DFT results

[PBE0-D3(BJ)/SMD//B3LYP-D4] aqueous oxidation of the Si-Si bond of Si(AsH2)(SiH3)(OH)-SiH3 (a cluster model of silicon with arsenic) by H2O2, multistep oxidation in 1 M etchant with 3 extra explicit solvent waters (remark: this method missed its lab check): overall free-energy barrier ΔG‡ (25 °C, largest climb from the reactants or any earlier minimum) = 83.7 kJ/mol, base-10 logarithm of the per-bond Eyring rate in s⁻¹ at 25 °C and an etchant concentration of 1 mol L⁻¹ = -1.9
[LC-ωPBE-D3(BJ)/SMD//B3LYP-D4] Ta–O bond-breaking step in the wet etching of Ta2O5 (modeled by the TaO(OH)2-OTaO(OH)2 cluster) by aqueous HO2⁻ with retention of the etchant's O–O bond, 3 additional explicit waters, etchant concentration 1 mol/L, via initial coordination of the entering group to the metal (remark: this method missed its lab check; the metal has fewer neighbors than in many solids, so may react far more easily than its film; the metal may hold too few waters; ωB97M-V's barriers on metals are below measured ones; forms with a further bridge, which can be much lower, were left out): overall free-energy barrier ΔG‡ (25 °C, largest climb from the reactants or any earlier minimum) = 68.1 kJ/mol, base-10 logarithm of the per-bond Eyring rate in s⁻¹ at 25 °C and an etchant concentration of 1 mol L⁻¹ = 0.9
[ωB97M-V/SMD//B3LYP-D4] NH4⁺-assisted cleavage by F⁻ of the Si–Ge bond in a Si(GeH3)3-GeH3 cluster representing SiGe in water, reactants plus 3 explicit H2O, preformed etchant complex conc. 1 M, associative mechanism (remark: this method missed its lab check; ωB97M-V's barriers for Ge and SiGe are far above those from measured etch rates): overall free-energy barrier ΔG‡ (25 °C, largest climb from the reactants or any earlier minimum) = 120.5 kJ/mol, base-10 logarithm of the per-bond Eyring rate in s⁻¹ at 25 °C and a pre-associated etchant concentration of 1 mol L⁻¹ = -8.3
[r2SCAN-D4/SMD//B3LYP-D4] the aqueous cleavage of the Si-O bond of SiF3-OHf(OH)3 (a cluster model of a silicate of Hf) by H3PO4, 3 further explicit waters, etchant at 1 mol/L, associative path (remark: this method missed its lab check; the metal has fewer neighbors than in many solids, so may react far more easily than its film; the metal may hold too few waters; forms with a further bridge, which can be much lower, were left out): overall free-energy barrier ΔG‡ (25 °C, largest climb from the reactants or any earlier minimum) = 57.6 kJ/mol, base-10 logarithm of the per-bond Eyring rate in s⁻¹ at 25 °C and an etchant concentration of 1 mol L⁻¹ = 2.7
[LC-ωPBE-D3(BJ)/SMD//B3LYP-D4] Si–C bond cleavage in the SiC or SiCO cluster model SiF3-CH2Si(OH)3 by HF in aqueous solution, 3 extra explicit H2O, [etchant] = 1 M, associative pathway (remark: this method missed its lab check): overall free-energy barrier ΔG‡ (25 °C, largest climb from the reactants or any earlier minimum) = 135.3 kJ/mol, base-10 logarithm of the per-bond Eyring rate in s⁻¹ at 25 °C and an etchant concentration of 1 mol L⁻¹ = -10.9
[ωB97M-V/C-PCM//B3LYP-D4] yttrium–oxygen bond rupture by the combined action of HF and H3O⁺ in water for the Y(OH)2(H2O)–OSi(OH)3 cluster representing yttrium silicate, extra explicit H2O: 3, etchant: 1 mol/L, preassociated, pathway: metal binds incoming ligand first (remark: this method missed its lab check; the metal has fewer neighbors than in many solids, so may react far more easily than its film; the metal may hold too few waters; ωB97M-V's barriers on metals are below measured ones; forms with a further bridge, which can be much lower, were left out): overall free-energy barrier ΔG‡ (25 °C, largest climb from the reactants or any earlier minimum) = 41.4 kJ/mol, base-10 logarithm of the per-bond Eyring rate in s⁻¹ at 25 °C and a pre-associated etchant concentration of 1 mol L⁻¹ = 5.5
[ωB97M-V/C-PCM//B3LYP-D4] Si-H cleavage reaction between the F⁻ anion and silicon in aqueous media (cluster model: Si(SiH3)3-H), 4 extra explicit H2O, [etchant] = 1 M, associative pathway (remark: this method missed its lab check): overall free-energy barrier ΔG‡ (25 °C, largest climb from the reactants or any earlier minimum) = 129.2 kJ/mol, base-10 logarithm of the per-bond Eyring rate in s⁻¹ at 25 °C and an etchant concentration of 1 mol L⁻¹ = -9.8
[ωB97M-V/SMD//B3LYP-D4] In-As bond breaking by OH⁻(aq) in InAs modeled as an In(OH)2(H2O)-AsH2 cluster, explicit solvation +4 H2O, 1 M etchant, an alternative to the best path found, hydrolysis mechanism (remark: this method missed its lab check; the metal has fewer neighbors than in many solids, so may react far more easily than its film; the metal may hold too few waters; ωB97M-V's barriers on metals are below measured ones): overall free-energy barrier ΔG‡ (25 °C, largest climb from the reactants or any earlier minimum) = 125.1 kJ/mol
[PBE0-D3(BJ)/SMD//B3LYP-D4] Ta-O bond breaking by OH⁻(aq) in Ta2O5 modeled as a TaO(OH)2-OTaO(OH)2 cluster, 1 extra explicit H2O, 1 M etchant, hydrolysis (remark: this method missed its lab check; the metal has fewer neighbors than in many solids, so may react far more easily than its film; the metal may hold too few waters; with so few waters the barrier may be far off; ωB97M-V's barriers on metals are below measured ones; forms with a further bridge, which can be much lower, were left out): overall free-energy barrier ΔG‡ (25 °C, largest climb from the reactants or any earlier minimum) = 39.4 kJ/mol, base-10 logarithm of the per-bond Eyring rate in s⁻¹ at 25 °C and an etchant concentration of 1 mol L⁻¹ = 5.9
[PBE0-D3(BJ)/SMD//B3LYP-D4] the aqueous cleavage of the Ge-Ge bond of Ge(OH)3-GeH3 (a cluster model of germanium) by acid hydrolysis with H3O⁺, 3 further explicit waters, etchant at 1 mol/L, an alternative to the lowest path found, direct path with no adduct (remark: this method missed its lab check; probably too high, as the hydronium must stay beside the bond; ωB97M-V's barriers for Ge and SiGe are far above those from measured etch rates): overall free-energy barrier ΔG‡ (25 °C, largest climb from the reactants or any earlier minimum) = 200.7 kJ/mol
[r2SCAN-D4/SMD//B3LYP-D4] the aqueous cleavage of the Si-O bond of Si(C(CH3)3)(OH)2-OSiH3 (a cluster model of a low-k film or a silane's monolayer) by HF with H3O⁺, 3 further explicit waters, etchant at 1 mol/L, its parts already together, associative path (remark: this method missed its lab check): overall free-energy barrier ΔG‡ (25 °C, largest climb from the reactants or any earlier minimum) = 74.4 kJ/mol, base-10 logarithm of the per-bond Eyring rate in s⁻¹ at 25 °C and a pre-associated etchant concentration of 1 mol L⁻¹ = -0.2
[LC-ωPBE-D3(BJ)/SMD//B3LYP-D4] oxidation of the Si-H bond of SiH3-H by H2O2 in aqueous HF, 3 extra explicit H2O, preassociated etchant at 1 mol/L, concerted oxidation (remark: this method missed its lab check): overall free-energy barrier ΔG‡ (25 °C, largest climb from the reactants or any earlier minimum) = 157.1 kJ/mol, base-10 logarithm of the per-bond Eyring rate in s⁻¹ at 25 °C and a pre-associated etchant concentration of 1 mol L⁻¹ = -14.7